1. the gas-phase dissociative ionization e⁻ + BOF → BF + O⁺ + 2 e⁻: B2GP-PLYP-D3(BJ)//ωB97X-D3(BJ) (remark: not checked against measurements) Eth (thermochemical, 0 K) 21.10 eV
2. gas-phase dissociative electron attachment e⁻ + InMe2(O2CH) → InMe(O2CH) + CH3⁻: PBE0-D3(BJ)//ωB97X-D3(BJ) (remark: not checked against measurements) Eth (thermochemical, 0 K) 2.75 eV